First-principles data

hexagonal Zn$_{4}$InGaO$_{7}$ (space group P6$_{3}$/mmc) | r2SCAN | lowest phonon frequency ω$_{min}$ across Γ (acoustic modes excluded) and the cell-doubling q-points from r2SCAN 14 cm⁻¹
rhombohedral ZnInGaO$_{4}$ (indium gallium zinc oxide) (space group R3m) | r2SCAN | lowest phonon frequency ω$_{min}$ across Γ (acoustic modes excluded) and the cell-doubling q-points from r2SCAN 48 cm⁻¹
TlV5Se8 (space group Cm) | r2SCAN | lowest phonon frequency ω$_{min}$ across Γ (acoustic modes excluded) and the cell-doubling q-points from r2SCAN 16 cm⁻¹